First-principles data

corundum-type Ti2O3 (R-3c), (11-20) surface, 7.6 Å film by r2SCAN+D3(BJ) → γ_surf 1.75 J/m²
rhombohedral CdAl₄As₄Se(112̄0) (R3m), 6.1 Å thin film by PBEsol → γ_surf 0.73 J/m²
ScHfCu (P4/nmm), (100) surface, 7.8 Å film by N12 → γ_surf 1.88 J/m²
Ta10Nb (C2/m), (001) surface, 14.2 Å film by rev-vdW-DF2 (remark: doubtful: it includes the strain energy of another functional's geometry) → γ_surf 2.96 J/m²
hexagonal Ti₂NSb(112̄0) (P6₃/mmc), 8.0 Å thin film by BEEF-vdW (remark: doubtful: it includes the strain energy of another functional's geometry) → γ_surf 1.36 J/m²
orthorhombic TeSe(001) (P2₁2₁2₁), 16.8 Å thin film by r2SCAN (remark: doubtful: it includes the strain energy of another functional's geometry) → γ_surf 0.03 J/m²
tetragonal Ti₅Ru₄Al(101) (P4/mmm), 12.0 Å thin film by HSE06 (remark: doubtful: it includes the strain energy of another functional's geometry) → γ_surf 2.78 J/m²
cubic Rb₂MnHgCl₆(100) (Fm3̄m), 14.4 Å thin film by PBEsol (remark: not the ground state) → γ_surf 0.21 J/m²
LaFeGe3 (I4mm), (100) surface, 4.3 Å film by PBEsol → γ_surf 1.25 J/m²
half-Heusler VRuSb (F-43m), (110) surface, 6.3 Å film by r2SCAN+rVV10 → γ_surf 2.11 J/m²
orthorhombic YWN₂(001) (Pnma), 10.4 Å thin film by HISS (remark: doubtful: it includes the strain energy of another functional's geometry) → γ_surf 2.64 J/m²
BaLaNiRuO6 (I-4), (100) surface, 8.3 Å film by PET-OMat-S (machine-learned potential) → γ_surf 0.92 J/m²